Computed values

At the r²SCAN+U level, tetragonal PbVO3 (P4mm) shows a G of 45 GPa and an elastic modulus of 109 GPa.